Simulation summary

Formula & Symmetry & System & Theory & Remark & Result \\
\hline
alpha-quartz SiO$_{2}$ & - & $\mathrm{V_{O}}$–$\mathrm{V_{O}}$ pair, ground-state configuration in each charge state & HSE06 hybrid DFT & the supercell may bias an open shell's anisotropy; its two charges lie on unlike sites or axes; not checked against measurements & transition level above the valence band top at a hydrostatic volume change of -1.5% (0/-1) 7.267 eV; transition level above the valence band top at a hydrostatic volume change of +1.5% (0/-1) 7.166 eV; transition level above the valence band top at -2% biaxial strain in the (001) plane (0/-1) 7.272 eV; transition level above the valence band top at +2% biaxial strain in the (001) plane (0/-1) 7.091 eV; transition level above the valence band top at -1% strain under uniaxial stress along [100] in the most favourable orientation (0/-1) 7.256 eV; transition level above the valence band top at +1% strain under uniaxial stress along [100] in the most favourable orientation (0/-1) 7.227 eV \\
gallium nitride (GaN) & - & $\mathrm{Ga_{i}}$, ground-state configuration in each charge state & HSE06 hybrid DFT & not checked against measurements & transition level above the valence band top at a hydrostatic volume change of -1.5% (+2/+1) 2.055 eV; transition level above the valence band top at a hydrostatic volume change of +1.5% (+2/+1) 1.992 eV; transition level above the valence band top at +2% biaxial strain in the (001) plane (+2/+1) 2.132 eV; transition level above the valence band top at -1% strain under uniaxial stress along [100] in the most favourable orientation (+2/+1) 1.913 eV; transition level above the valence band top at +1% strain under uniaxial stress along [100] in the most favourable orientation (+2/+1) 1.984 eV \\
4H-SiC & P63mc & interstitial H next to interstitial N, in its lowest form at each charge & HSE06 hybrid DFT & not checked against measurements & transition level above the valence band top at a hydrostatic volume change of -1.5% (+1/0) 0.588 eV; transition level above the valence band top at a hydrostatic volume change of +1.5% (+1/0) 0.558 eV; transition level above the valence band top at -2% biaxial strain in the (001) plane (+1/0) 0.589 eV; transition level above the valence band top at +2% biaxial strain in the (001) plane (+1/0) 0.387 eV; transition level above the valence band top at -1% strain under uniaxial stress along [100] in the most favourable orientation (+1/0) 0.487 eV; transition level above the valence band top at +1% strain under uniaxial stress along [100] in the most favourable orientation (+1/0) 0.501 eV \\
cubic diamond (C) & - & $\mathrm{N_{C}}$, ground-state configuration in each charge state & HSE06 hybrid DFT & - & transition level above the valence band top at a hydrostatic volume change of -1.5% (0/-1) 4.652 eV; transition level above the valence band top at a hydrostatic volume change of +1.5% (0/-1) 4.577 eV; transition level above the valence band top at -2% biaxial strain in the (001) plane in the most favourable orientation (0/-1) 4.542 eV; transition level above the valence band top at +2% biaxial strain in the (001) plane in the most favourable orientation (0/-1) 4.258 eV; transition level above the valence band top at -1% strain under uniaxial stress along [110] in the most favourable orientation (0/-1) 4.547 eV; transition level above the valence band top at +1% strain under uniaxial stress along [110] in the most favourable orientation (0/-1) 4.490 eV \\
monoclinic HfO$_{2}$ & - & $\mathrm{O_{i}}$–$\mathrm{O_{i}}$ pair, ground-state configuration in each charge state & HSE06 hybrid DFT & the supercell may bias an open shell's anisotropy; not checked against measurements & transition level above the valence band top at a hydrostatic volume change of -1.5% (+2/+1) 1.163 eV; transition level above the valence band top at a hydrostatic volume change of +1.5% (+2/+1) 1.163 eV; transition level above the valence band top at -2% biaxial strain in the (001) plane (+2/+1) 1.195 eV; transition level above the valence band top at +2% biaxial strain in the (001) plane (+2/+1) 1.124 eV; transition level above the valence band top at -1% strain under uniaxial stress along [100] (+2/+1) 1.156 eV; transition level above the valence band top at +1% strain under uniaxial stress along [100] (+2/+1) 1.155 eV \\
wurtzite AlN & P63mc & Ga on Al's site next to O on N's site, in its lowest form at each charge & HSE06 hybrid DFT & not checked against measurements & transition level above the valence band top at a hydrostatic volume change of -1.5% (+1/-1) 4.612 eV; transition level above the valence band top at a hydrostatic volume change of +1.5% (+1/-1) 4.510 eV; transition level above the valence band top at -2% biaxial strain in the (001) plane (+1/-1) 4.788 eV; transition level above the valence band top at +2% biaxial strain in the (001) plane (+1/-1) 4.270 eV; transition level above the valence band top at -1% strain under uniaxial stress along [100] in the most favourable orientation (+1/-1) 4.596 eV; transition level above the valence band top at +1% strain under uniaxial stress along [100] in the most favourable orientation (+1/-1) 4.502 eV \\
InGaZnO4 & P2/m & Al on Ga's site next to interstitial O, with its cations ordered, in its lowest form at each charge & HSE06 hybrid DFT & the supercell may bias an open shell's anisotropy; not checked against measurements & transition level above the valence band top at a hydrostatic volume change of -1.5% (+2/+1) 0.352 eV; transition level above the valence band top at a hydrostatic volume change of +1.5% (+2/+1) 0.428 eV; transition level above the valence band top at -2% biaxial strain in the (001) plane (+2/+1) 0.282 eV; transition level above the valence band top at +2% biaxial strain in the (001) plane (+2/+1) 0.511 eV; transition level above the valence band top at -1% strain under uniaxial stress along [100] (+2/+1) 0.301 eV; transition level above the valence band top at +1% strain under uniaxial stress along [100] (+2/+1) 0.480 eV \\
bixbyite In$_{2}$O$_{3}$ & - & $\mathrm{Mo_{In}}$, ground-state configuration in each charge state & HSE06 hybrid DFT & the supercell may bias an open shell's anisotropy; not checked against measurements & transition level above the valence band top at a hydrostatic volume change of -1.5% (+3/+2) 1.529 eV; transition level above the valence band top at a hydrostatic volume change of +1.5% (+3/+2) 1.648 eV; transition level above the valence band top at -2% biaxial strain in the (001) plane in the most favourable orientation (+3/+2) 1.475 eV; transition level above the valence band top at +2% biaxial strain in the (001) plane in the most favourable orientation (+3/+2) 1.639 eV; transition level above the valence band top at -1% strain under uniaxial stress along [110] in the most favourable orientation (+3/+2) 1.568 eV; transition level above the valence band top at +1% strain under uniaxial stress along [110] in the most favourable orientation (+3/+2) 1.594 eV \\
diamond cubic Si & Fd-3m & interstitial N, in its lowest form at each charge & HSE06 hybrid DFT & - & transition level above the valence band top at a hydrostatic volume change of -1.5% (+1/0) 0.473 eV; transition level above the valence band top at a hydrostatic volume change of +1.5% (+1/0) 0.505 eV; transition level above the valence band top at -2% biaxial strain in the (001) plane in the most favourable orientation (+1/0) 0.349 eV; transition level above the valence band top at +2% biaxial strain in the (001) plane in the most favourable orientation (+1/0) 0.349 eV; transition level above the valence band top at -1% strain under uniaxial stress along [110] in the most favourable orientation (+1/0) 0.413 eV; transition level above the valence band top at +1% strain under uniaxial stress along [110] in the most favourable orientation (+1/0) 0.454 eV \\
beta-Si3N4 & P63/m & interstitial Rh, in its lowest form at each charge & HSE06 hybrid DFT & the supercell may bias an open shell's anisotropy; not checked against measurements & transition level above the valence band top at a hydrostatic volume change of -1.5% (0/-1) 3.857 eV; transition level above the valence band top at a hydrostatic volume change of +1.5% (0/-1) 3.881 eV; transition level above the valence band top at -2% biaxial strain in the (001) plane (0/-1) 3.646 eV; transition level above the valence band top at +2% biaxial strain in the (001) plane (0/-1) 4.045 eV; transition level above the valence band top at +1% strain under uniaxial stress along [100] in the most favourable orientation (0/-1) 3.913 eV \\
beta-Ga$_{2}$O$_{3}$ & - & $\mathrm{Cl_{O}}$–$\mathrm{N_{O}}$ pair, ground-state configuration in each charge state & HSE06 hybrid DFT & the pair may not be bound; the supercell may bias an open shell's anisotropy; its two charges lie on unlike sites or axes; not checked against measurements & transition level above the valence band top at a hydrostatic volume change of -1.5% (+2/+1) 1.281 eV; transition level above the valence band top at a hydrostatic volume change of +1.5% (+2/+1) 1.365 eV; transition level above the valence band top at -2% biaxial strain in the (001) plane (+2/+1) 1.061 eV; transition level above the valence band top at +2% biaxial strain in the (001) plane (+2/+1) 1.474 eV; transition level above the valence band top at -1% strain under uniaxial stress along [100] (+2/+1) 1.240 eV; transition level above the valence band top at +1% strain under uniaxial stress along [100] (+2/+1) 1.404 eV \\
hafnon (HfSiO$_{4}$) & - & $\mathrm{Sn_{Hf}}$, ground-state configuration in each charge state & HSE06 hybrid DFT & not checked against measurements & transition level above the valence band top at a hydrostatic volume change of -1.5% (0/-2) 5.324 eV; transition level above the valence band top at a hydrostatic volume change of +1.5% (0/-2) 4.884 eV; transition level above the valence band top at -2% biaxial strain in the (001) plane (0/-2) 5.527 eV; transition level above the valence band top at +2% biaxial strain in the (001) plane (0/-2) 4.710 eV; transition level above the valence band top at -1% strain under uniaxial stress along [100] in the most favourable orientation (0/-2) 5.201 eV; transition level above the valence band top at +1% strain under uniaxial stress along [100] in the most favourable orientation (0/-2) 5.008 eV \\
alpha-Al2O3 & R-3c & Hg on Al's site, in its lowest form at each charge & HSE06 hybrid DFT & the supercell may bias an open shell's anisotropy; not checked against measurements & transition level above the valence band top at a hydrostatic volume change of -1.5% (0/-1) 1.901 eV; transition level above the valence band top at a hydrostatic volume change of +1.5% (0/-1) 1.829 eV; transition level above the valence band top at -2% biaxial strain in the (001) plane (0/-1) 1.978 eV; transition level above the valence band top at +2% biaxial strain in the (001) plane (0/-1) 1.561 eV; transition level above the valence band top at -1% strain under uniaxial stress along [100] in the most favourable orientation (0/-1) 1.910 eV; transition level above the valence band top at +1% strain under uniaxial stress along [100] in the most favourable orientation (0/-1) 1.840 eV \\
wurtzite BeO & P6$_{3}$mc & $\mathrm{V_{Be}}$–$\mathrm{V_{O}}$ pair, ground-state configuration in each charge state & HSE06 hybrid DFT & its two charges lie on unlike sites or axes; not checked against measurements & transition level above the valence band top at a hydrostatic volume change of -1.5% (-1/-2) 5.851 eV; transition level above the valence band top at a hydrostatic volume change of +1.5% (-1/-2) 5.873 eV; transition level above the valence band top at -2% biaxial strain in the (001) plane (-1/-2) 5.780 eV; transition level above the valence band top at +2% biaxial strain in the (001) plane (-1/-2) 5.809 eV; transition level above the valence band top at -1% strain under uniaxial stress along [100] in the most favourable orientation (-1/-2) 5.854 eV; transition level above the valence band top at +1% strain under uniaxial stress along [100] in the most favourable orientation (-1/-2) 5.856 eV \\
anatase TiO$_{2}$ & I4$_{1}$/amd & $\mathrm{Cr_{Ti}}$, ground-state configuration in each charge state & HSE06 hybrid DFT & the supercell may bias an open shell's anisotropy; not checked against measurements & transition level above the valence band top at a hydrostatic volume change of -1.5% (0/-1) 1.882 eV; transition level above the valence band top at -2% biaxial strain in the (001) plane (0/-1) 2.040 eV; transition level above the valence band top at -1% strain under uniaxial stress along [100] in the most favourable orientation (0/-1) 1.922 eV \\
c-BN & - & B-site vanadium, ground-state configuration in each charge state & HSE06 hybrid DFT & not checked against measurements & transition level above the valence band top at a hydrostatic volume change of -1.5% (+1/0) 1.952 eV; transition level above the valence band top at a hydrostatic volume change of +1.5% (+1/0) 1.893 eV; transition level above the valence band top at -2% biaxial strain in the (001) plane in the most favourable orientation (+1/0) 1.971 eV; transition level above the valence band top at +2% biaxial strain in the (001) plane in the most favourable orientation (+1/0) 1.732 eV; transition level above the valence band top at -1% strain under uniaxial stress along [110] in the most favourable orientation (+1/0) 1.908 eV; transition level above the valence band top at +1% strain under uniaxial stress along [110] in the most favourable orientation (+1/0) 1.872 eV \\